Simulation summary

CdHgZn$_{6}$Te$_{8}$ [Cm, #8], Cd$_\text{i}^{×}$ defect, 32-atom cell, from the pure elements / HSE06 / defect formation energy 0.96 eV
Rb3NaRu2O8 [P-3m1], F substituting for O (2-fold site), 1 in 24 / PBEsol / lattice parameter a 6.075 Å / c-axis length 7.845 Å / average nearest-neighbor distance at the doped site 2.009 Å / per-atom volume change ΔV/V$_{0}$ 0.633 %
In$_{2}$SnGeGa$_{2}$Te$_{6}$ [Amm2, #38] / BEEF-vdW / average volume per atom 31.1 A^3/atom
A15 tungsten, Mg$_\text{W}$ defect (12-fold site), 1 in 32 / r²SCAN / ΔE$_{sub}$ 1.87 eV
Ag$_{2}$HgGeS$_{2}$Te$_{2}$ [Fmm2, #42] / PBEsol / average volume per atom 26.7 A^3/atom
A15 niobium-germanium [Pm$\bar{3}$n, #223], Re$_\text{Nb}$ defect, 1 in 24 / PBEsol / D(E) averaged from about 0.4 eV below to about 0.4 eV above E$_{F}$ 1.014 states/eV per atom
LuH$_{2}$Br, sheet / r²SCAN / E$_{vac}$ − E$_{VBM}$ 4.96 eV
ordered Ga$_{0.8}$Al$_{0.2}$As(010) surface [Cm, #8], 4.0 Å film / PBEsol / E$_{surf}$ 0.59 J m⁻²
Nb$_{2}$Si [I4/mcm, #140] / HSE06 / D(E) averaged from about 0.4 eV below to about 0.4 eV above E$_{F}$ 0.514 states/eV per atom
TaW$_{2}$Mo$_{8}$(110) surface [C2/m, #12], 8.3 Å film / PBEsol / E$_{surf}$ 3.54 J m⁻²
NiFe [R3m, #160] / PBEsol / lattice parameter a 2.474 Å / c-axis length 48.92 Å
Cs3SO4F [P-43m] / r2SCAN+D4 / calculated largest energy gap near the Fermi level 5.240 eV / calculated E$_{LUMO}$ − E$_{HOMO}$ 5.240 eV
Mg$_{2}$Cu$_{3}$Zn [P6$_{3}$/mmc, #194], Zn$_\text{Cu}^{×}$ defect, 36-atom cell / HISS / D(E) averaged from about 0.4 eV below to about 0.4 eV above E$_{F}$ 0.269 states/eV per atom
Sc$_{5}$Co$_{4}$Pd [P4/mmm, #123] / PBEsol / bulk modulus B$_{0}$ 130 GPa
CaLa$_{3}$Bi$_{4}$ [Pm$\bar{3}$m, #221], Y$_\text{La}$ defect, 1 in 12 / r²SCAN / D(E) averaged from about 0.4 eV below to about 0.4 eV above E$_{F}$ 0.696 states/eV per atom
Ti$_{2}$W [I4/mmm, #139] / optB88-vdW / calculated band gap E$_{g}$ 0.00 eV
Zr2CoGe2 [C2/m], (010) surface, 7.9 Å film / PBEsol / work function Φ 4.30 eV
IrGe$_{2}$ [Fm$\bar{3}$m, #225] / PBEsol / bulk modulus B$_{0}$ 157 GPa
1T-platinum disulfide, Bi$_\text{Pt}$ defect, 1 in 9 / r2SCAN+rVV10 / net magnetic moment of the simulation cell (spin only) 1 Bohr magnetons / largest atomic spin magnetic moment 0.099 Bohr magnetons
ScFe4Si2 [P42/mnm], neutral Sc vacancy, 28-atom cell, from the pure elements / r²SCAN (remark: doubtful: it relaxed to a cell whose proportions differ from the given one's by over 8%) / defect formation energy 4.42 eV
Ba$_{5}$InSi$_{2}$ [I4/mcm, #140], v$_\text{In}^{×}$ defect, 32-atom cell, from the pure elements / MS1 (remark: doubtful: it includes the strain energy of another functional's geometry) / defect formation energy 1.09 eV
Sr$_{3}$Ga$_{3}$Al$_{2}$ [P2$_{1}$/m, #11] / r²SCAN / lattice parameter a 4.655 Å / b-axis lattice constant 15.54 Å / c-axis length 6.145 Å
antifluorite magnesium germanide(111) surface [Fm$\bar{3}$m, #225], 14.7 Å film / LDA / conduction band minimum below the vacuum level 2.71 eV
SnAl2O4 [Ama2], neutral Al vacancy, 42-atom cell / DD-PBE0 / calculated E$_{LUMO}$ − E$_{HOMO}$ 2.556 eV / net magnetic moment of the simulation cell (spin only) 1 Bohr magnetons / largest atomic spin magnetic moment 0.183 Bohr magnetons
AuO [C2/c], (001) surface, 5.1 Å film / HSE06 / calculated smallest direct gap 0.798 eV
L12 TaRh$_{3}$, Mn$_\text{Ta}$ defect, 1 in 8 / PBEsol / D(E) averaged from about 0.4 eV below to about 0.4 eV above E$_{F}$ 0.721 states/eV per atom / spin polarization around the Fermi energy 11.06 % / net magnetic moment of the simulation cell (spin only) 3.236 Bohr magnetons / largest atomic spin magnetic moment 3.415 Bohr magnetons
Rb$_{2}$PdF$_{2}$Cl$_{2}$ [Cmmm, #65], Cl$_\text{i}^{×}$ defect, 28-atom cell / HSE06 (remark: doubtful) / calculated largest energy gap near the Fermi level 1.348 eV
GaAl$_{2}$N$_{3}$ [I$\bar{4}$m2, #119] / AM05 (remark: doubtful: it includes the strain energy of another functional's geometry) / enthalpy of formation -1.21 eV/atom
sellaite (magnesium fluoride), (001) surface plane, 13.8 Å film / r2SCAN+D4 / conduction band minimum below the vacuum level 1.23 eV
BeZn$_{5}$S$_{3}$Se$_{3}$ [Cm, #8], Te$_\text{S}$ defect (site 2 of 3), 1 in 9 / r²SCAN / ΔE$_{sub}$ 1.15 eV
Rh$_{3}$Sn$_{4}$(100) surface [C2/m, #12], 18.8 Å film / r²SCAN / calculated band gap E$_{g}$ 0.00 eV
Ti$_{4}$NbCN$_{4}$ [I4/mmm, #139] / PBEsol / lowest zone-center optical phonon frequency (negative if imaginary) 146.8 cm-1